At the r2SCAN level, the (101) surface plane of Cu3Zr4 (space group I4/mmm) (t_film = 12.7 Å) shows a density of states within about 0.2 eV of the Fermi energy of 0.771 states/eV per atom.